DFT results

r2SCAN predicts that migration of the gold interstitial in polar orthorhombic HfO₂ in Pca2₁, #29 (path: the lowest for long-range travel along one line, charge +3) (remark: a rival form or path lies close; not checked against measurements) has a lowest principal value of the migration dipole tensor, P_saddle − ⟨P_ground⟩ with the ground state averaged over its orientations (positive when it dilates the lattice) of -16.9 eV, a second-largest eigenvalue of the migration dipole tensor P_sad − ⟨P_gs⟩, ground state averaged over its orientations, positive sign for dilation of -0.3 eV and a max. principal value of the migration dipole tensor, transition state minus orientational average of the ground state (> 0 for expansion) of 19.4 eV. PBEsol predicts that migration of the boron interstitial in rock-salt ZrN in Fm3̄m, #225 (path: the lowest for long-range travel) (remark: a rival form or path lies close; not checked against measurements) has a lowest principal value of the migration dipole tensor, P_saddle − ⟨P_ground⟩ with the ground state averaged over its orientations (positive when it dilates the lattice) of -11.6 eV, a second-largest eigenvalue of the migration dipole tensor P_sad − ⟨P_gs⟩, ground state averaged over its orientations, positive sign for dilation of -2.3 eV and a max. principal value of the migration dipole tensor, transition state minus orientational average of the ground state (> 0 for expansion) of 11.2 eV. PBEsol predicts that Ru migration by the interstitial mechanism in bixbyite In2O3 in Ia-3 (path: the lowest for long-range travel, charge +2) (remark: a change of spin could lower the barrier; the supercell may bias an open shell's anisotropy; not checked against measurements) has a lowest principal value of the migration dipole tensor, P_saddle − ⟨P_ground⟩ with the ground state averaged over its orientations (positive when it dilates the lattice) of 2.2 eV, a second-largest eigenvalue of the migration dipole tensor P_sad − ⟨P_gs⟩, ground state averaged over its orientations, positive sign for dilation of 12.2 eV and a max. principal value of the migration dipole tensor, transition state minus orientational average of the ground state (> 0 for expansion) of 13.5 eV. r2SCAN gives migration of the gallium interstitial in 4H-SiC (path: the lowest for long-range travel within one plane, charge +3) (remark: a rival form or path lies close; not checked against measurements) a lowest principal value of the migration dipole tensor, P_saddle − ⟨P_ground⟩ with the ground state averaged over its orientations (positive when it dilates the lattice) of -5.6 eV, a second-largest eigenvalue of the migration dipole tensor P_sad − ⟨P_gs⟩, ground state averaged over its orientations, positive sign for dilation of 0.0 eV and a max. principal value of the migration dipole tensor, transition state minus orientational average of the ground state (> 0 for expansion) of 12.7 eV. r2SCAN predicts that diffusion of the N_O-V_O complex in monoclinic ZrO₂ (path: the lowest for long-range travel along one line, charge -1) (remark: a rival form or path lies close; not checked against measurements) has a lowest principal value of the migration dipole tensor, P_saddle − ⟨P_ground⟩ with the ground state averaged over its orientations (positive when it dilates the lattice) of -5.8 eV, a second-largest eigenvalue of the migration dipole tensor P_sad − ⟨P_gs⟩, ground state averaged over its orientations, positive sign for dilation of -1.8 eV and a max. principal value of the migration dipole tensor, transition state minus orientational average of the ground state (> 0 for expansion) of 2.1 eV. r2SCAN gives migration of the hafnium interstitial in AlN (path: the lowest for long-range travel within one plane, charge +2) (remark: a rival form or path lies close; not checked against measurements) a lowest principal value of the migration dipole tensor, P_saddle − ⟨P_ground⟩ with the ground state averaged over its orientations (positive when it dilates the lattice) of -8.6 eV, a second-largest eigenvalue of the migration dipole tensor P_sad − ⟨P_gs⟩, ground state averaged over its orientations, positive sign for dilation of 0.4 eV and a max. principal value of the migration dipole tensor, transition state minus orientational average of the ground state (> 0 for expansion) of 8.6 eV. HSE06 gives migration of the calcium interstitial in ordered Hf₀.₅Zr₀.₅O₂ in Pc, #7 (an ordered alloy, path: the lowest for long-range travel along one line, charge +2) (remark: depends on the cell's size; a rival form or path lies close; not checked against measurements) a lowest principal value of the migration dipole tensor, P_saddle − ⟨P_ground⟩ with the ground state averaged over its orientations (positive when it dilates the lattice) of -3.6 eV, a second-largest eigenvalue of the migration dipole tensor P_sad − ⟨P_gs⟩, ground state averaged over its orientations, positive sign for dilation of -1.3 eV and a max. principal value of the migration dipole tensor, transition state minus orientational average of the ground state (> 0 for expansion) of 14.8 eV. HSE06 predicts that diffusion of the Hf_Al-V_Al complex in α-Al₂O₃ in R3̄c, #167 (path: the lowest for long-range travel within one plane, charge -2) (remark: not checked against measurements) has a lowest principal value of the migration dipole tensor, P_saddle − ⟨P_ground⟩ with the ground state averaged over its orientations (positive when it dilates the lattice) of 0.0 eV, a second-largest eigenvalue of the migration dipole tensor P_sad − ⟨P_gs⟩, ground state averaged over its orientations, positive sign for dilation of 3.4 eV and a max. principal value of the migration dipole tensor, transition state minus orientational average of the ground state (> 0 for expansion) of 19.3 eV.